DFT results

formula	space group	case	method	remark	result
Nb$_{5}$B$_{6}$	#65	-	r2SCAN	-	mean Bader effective charge Q$_{B}$ of Nb 1.16 e; mean Bader effective charge Q$_{B}$ of B -0.96 e
Rh6IrPd	C2/m	-	r2SCAN	-	bandwidth of hyperbolic dispersion 0.00 eV; mean imaginary part of the interband dielectric function from 800 to 2500 nm 94
IrRuYbGe$_{2}$	#119	-	r2SCAN	-	magnitude of e²qQ/h at the Ge site 25.5 MHz; position of the highest-frequency peak in the germanium NQR spectrum 4.19 MHz
C8H10I2	C2/c	-	r2SCAN+rVV10	-	hole effective mass m$_{h}$* at 11° to the [101] axis 2.9 m₀; m$_{h}$* (∥ b) 3.0 m₀; hole effective mass m$_{h}$* at 2° to the [10$\bar{1}$] axis 14 m₀
K3Pa2NpSe6	C2/m	-	r2SCAN+rVV10	-	heat of formation -1.6 eV atom⁻¹
In$_{2}$Pd$_{2}$Ba$_{7}$	#65	-	r2SCAN	elastically unstable	mass density 5.00 g/cm^3
LiAgAl2Se4	I-4	-	r2SCAN	-	K$_{0}$ 48 GPa
Mg5Ga5Sn	P-6m2	-	r2SCAN	-	bandwidth of hyperbolic dispersion 0.00 eV; mean imaginary part of the interband dielectric function from 800 to 2500 nm 102
NpFeY$_{2}$O$_{8}$	#65	-	r2SCAN+U shifted to the HSE06 gap	-	calculated absorption onset relative to the band gap 0.14 eV; optical absorption edge at 10 μm⁻¹ (direct transitions only) 3.62 eV; 589 nm absorption coefficient due to k-conserving transitions 0.00 per μm; ideal PCE at 0.5 μm absorber thickness (direct transitions only) 6.2 %
In$_{5}$IrBa	#123	193Ir Mössbauer spectrum	r2SCAN	-	Ir isomer shift relative to Ir metal -0.64 mm/s
PtMnSbO$_{6}$	#7	-	r2SCAN+U	-	net spin moment 0.4 Bohr magnetons per atom
RbUOBr4	C2/m	-	r2SCAN+rVV10	-	average Bader volume per Rb atom 27.5 Å^3; average Bader volume per U atom 17.6 Å^3; average Bader volume per O atom 16.1 Å^3; average Bader volume per Br atom 38.3 Å^3
NiEuGe$_{2}$	#63	-	r2SCAN	-	shear modulus μ 50.1 GPa; Young's modulus (Y) 126 GPa; Poisson ratio (ν) 0.26; mass density 7.89 g/cm^3; bulk modulus 86.7 GPa; elastic anisotropy index Aᵁ 0.20
GaInZn$_{2}$Sc$_{4}$	#166	-	r2SCAN	-	second-order elastic constant C$_{11}$ 164 GPa; second-order elastic constant C$_{12}$ 51.0 GPa; second-order elastic constant C$_{13}$ 29.0 GPa; second-order elastic constant C$_{33}$ 187 GPa; second-order elastic constant C$_{44}$ 39.1 GPa; second-order elastic constant C$_{14}$ -24.8 GPa
CoCa$_{3}$O$_{6}$	#5	-	HSE06	-	largest unsigned sphere-projected magnetic moment among cobalt sites 1.68 μB; largest unsigned sphere-projected magnetic moment among oxygen sites 0.56 μB
monoclinic Na2Pb3CeSe6	#12	-	r2SCAN+rVV10	-	energy above the hull (EAH) 4 meV per atom; E$_{coh}$ 3.84 eV atom⁻¹; mass density 6.47 g/cm^3; ΔH$_{f}$ (incl. SOC) -1.107 eV atom⁻¹